{"formula": "Ir(111) surface reaction Cp → cyclo[CCHCHCHCH] + H (all species adsorbed)", "xc": "rev-vdW-DF2", "remark": "this method missed its lab check", "activation barrier relative to the adsorbed reactant [eV]": 1.15}
{"formula": "gas-phase ion-pair formation e⁻ + SiH2(NMe2) → SiH2⁻ + NMe2⁺ + e⁻", "xc": "r2SCAN-D4//ωB97X-D3(BJ)", "remark": "not checked against measurements; a ground state's spin is unsure; the ion is taken intact, though it has a lower isomer", "E_th (thermochemical, 0 K) [eV]": 10.33}
{"formula": "a-SiO₂ with a surface OH coverage of 4.1 per nm²", "case": "reaction Mo(CO)6 → Mo(CO)5* + CO at a full inhibitor layer of HCOOH (bound by HCOOH + OH* → CHO2* + H2O; 4.1 per nm²), cell footprint 1.45 nm²", "xc": "optB88-vdW//r2SCAN+rVV10", "remark": "not checked against measurements; one patch of a glass that a learned potential made; the slab has a lower form", "ΔE, separated reactants → adsorbed products [eV]": 0.38}
{"formula": "a free-standing (011) film of 8 cation layers cut from monoclinic (P21/c) HfO2", "case": "2×1 cell, bare", "xc": "r2SCAN+rVV10", "remark": "not checked against measurements; the k-mesh can miss a band edge", "ionisation energy (mean of both faces) [eV]": 6.35, "electron affinity averaged over both surfaces [eV]": 1.85, "theoretical bandgap (counting any surface states) [eV]": 4.50}
{"formula": "wurtzite CdS", "sg": "P6₃mc", "case": "chlorine interstitial (Clᵢ)", "xc": "r2SCAN+rVV10", "shortest Cl–Cd bond length, q = -1 [Å]": 2.64}
{"formula": "H-terminated Si(110) (one H per surface Si atom)", "case": "etch step (*Si)(*SiH)2Si(OH) + H2O(g) + H2O(g) → (*SiH)2Si(OH)2 + *SiH + H2O(g) (H2O breaking the Si-Si back bond, with a second H2O as the proton's relay), computational cell spanning 1.25 nm² in the surface plane", "xc": "transition-state theory on rev-vdW-DF2//r2SCAN+rVV10", "remark": "r2SCAN+rVV10 missed its lab check on barriers; a higher saddle may lie on the way", "log₁₀ of the surface reaction rate constant k (s⁻¹) from the adsorbed state at 25 °C": -16.1, "log₁₀ of the surface reaction rate constant k (s⁻¹) from the adsorbed state at 250 °C": -4.6, "log₁₀ of the surface reaction rate constant k (s⁻¹) from the adsorbed state at 600 °C": 1.4}
{"formula": "beta-Ga2O3", "sg": "C2/m", "case": "F on O's site next to a vacancy of Ga, charge 0, spin 1, on the Ga site with 4 O at a mean 1.84 Å and the O site with 3 Ga at a mean 1.91 Å, about C1 symmetry, nucleus: O with 3 Ga at 1.87 to 2.01 Å, 3.18 Å from the atom with the most spin", "xc": "DD-PBE0 on HSE06 geometries", "isotropic hyperfine parameter a for ¹⁷O [MHz]": -28.2, "anisotropic ¹⁷O hyperfine coupling constant b (A∥ = a + 2b) [MHz]": -40.7, "atomic spin population (Voronoi partitioning) [electrons]": 0.502}
{"formula": "CoSi2", "sg": "Fm-3m", "case": "interstitial Sb", "xc": "GGA-PBEsol", "remark": "not checked against measurements; may not be converged with the cell's size", "ΔE_f relative to the most stable Sb site (Co-rich limit set by E_f = 0 for a native defect) [eV]": 4.83, "ΔE_f relative to the most stable Sb site (Si-rich limit set by E_f = 0 for a native defect) [eV]": 4.40, "formation energy relative to the most stable Sb site, at the midpoint of the chemical potential range [eV]": 4.61}
{"formula": "Ag", "sg": "Fm-3m", "case": "In-Pt complex formed by replacing two Ag atoms with one In and one Pt, 108-site supercell, pair separation 2.78 Å, lattice-site separation 2.90 Å, 4 common host neighbors", "xc": "PBEsol on rescaled r2SCAN geometries", "remark": "the same calculation in r2SCAN missed its lab check on indium's pairs in Cu and Ag", "E_bind (> 0 attractive, < 0 repulsive) [eV]": 0.113}
{"formula": "InGaZnO₄", "sg": "P2/m", "case": "zinc-on-indium antisite (Zn_In), cation-ordered structure, In site coordinated by 6 O, average distance 2.19 Å, total magnetic moment 2 μB for q = +1 and 1 μB for q = 0", "xc": "HSE06 hybrid DFT", "remark": "such values missed their lab check", "effective vibrational quantum ħΩ at charge +1 along the generalized coordinate Q between charge states +1 and 0 [meV]": 20, "E(q = 0, R_eq of q = +1) − E(q = 0, R_eq of q = 0) [eV]": 0.65, "S_HR in charge state 0, from the geometry of charge state +1": 21, "effective vibrational quantum ħΩ at charge 0 along the generalized coordinate Q between charge states +1 and 0 [meV]": 23, "spectral width of the emission at T = 0 K (e⁻ capture, initial q = +1) [eV]": 0.39}
{"formula": "Si₂₇C₁₈O₄₅H₅₄ supercell representing low-k OSG (SiCOH) with 2 terminal methyls per 3 Si", "case": "reaction Si-O + H2S → Si-SH + H-O of one molecule with one Si-O bond, transition state for one representative 1.62 Å bond, attacked Si coordinated to 3 O and 1 C, leaving O coordinated to 2 Si at 150° to that bond", "xc": "r2SCAN+rVV10", "remark": "the glass is a bond-switching model", "interatomic distance from the attacked Si center to the leaving-group O [Å]": 2.19, "Si(attacked)–S(molecule) distance [Å]": 2.30, "S(molecule)–H(transferred) distance [Å]": 2.12, "d(O_leaving–H_transferred) [Å]": 0.99}
{"formula": "Cu", "sg": "Fm-3m", "case": "unsupported (100) film with a thickness of 0.72 nm, made, slab of 4 atomic layers, ordered Cl adlayer (7.8 atoms/nm²) on the top surface, 300 K, transport along [011]", "xc": "PBEsol on rescaled r2SCAN geometries", "remark": "not checked against measurements", "ballistic conductance per unit width G/W [G₀/nm]": 7.49, "Sharvin conductance per unit area [×10¹⁵ S/m²]": 0.814, "bulk-normalized ballistic conductance per area": 0.688, "σ/σ_bulk in the constant relaxation time approximation with τ = τ_bulk": 0.459, "G_bal/G_bal,clean along the same crystal direction": 0.660}